Simulation summary

At the PBE level, Ta₂NbC₃ in #12 (+0.8% uniaxial strain along [001]) shows a largest Ta–ligand distance in the first coordination shell of 2.248 Å and a mean transverse strain ε_trans of -0.189 %.

At the r2SCAN level, TaV₂CN₂ in #38 shows a largest Ta–ligand distance in the first coordination shell of 2.192 Å.